DFT results

With DFT-PBE, we obtain for the (010) surface of Ga3AlP3As (space group Cm) (9.8 Å slab) an electron affinity of 4.32 eV.